1. α-quartz SiO2 in P3221, P on Si's site next to interstitial F, charge +1, spin 1/2, about C1 symmetry, nucleus: O with 2 Si at 1.63 to 1.65 Å, 2.18 Å from the atom with the most spin: hybrid DFT (HSE06) (remark: HSE06, which gave the structure, may spread the hole too far) isotropic hyperfine parameter a for ¹⁷O -65.7 MHz, oxygen-17 anisotropic hyperfine constant b, defined by A∥ = a + 2b -31.9 MHz, e²qQ/h for ¹⁷O -4.56 MHz, quadrupolar asymmetry parameter η_Q 0.53, net unpaired spin inside the atomic Voronoi polyhedron 0.184 electrons, PAW-sphere s spin population of the atom 0.009 electrons
2. monoclinic HfO₂, complex formed by a C atom occupying an O lattice site and an O vacancy, charge +1, spin 1/2, on the O site with 4 Hf at a mean 2.20 Å and the O site with 3 Hf at a mean 2.08 Å, about C1 symmetry, nucleus: O with 3 Hf at 2.05 to 2.12 Å, 4.4 Å from the atom with the most spin: r²SCAN on HSE06 geometries (remark: this charge is never the stable one; in a test radical the isotropic part was over 25% off the all-electron value) isotropic hyperfine parameter a for ¹⁷O -11.4 MHz, oxygen-17 anisotropic hyperfine constant b, defined by A∥ = a + 2b -3.16 MHz